- Mg3HgS2Se2 in R3m, rhombohedral: SevenNet-0 (machine-learned potential) (remark: without LO-TO splitting) highest zone-center phonon frequency 338 cm-1
- In3GaS2Te4 in P1, triclinic: r2SCAN meta-GGA static dielectric constant 12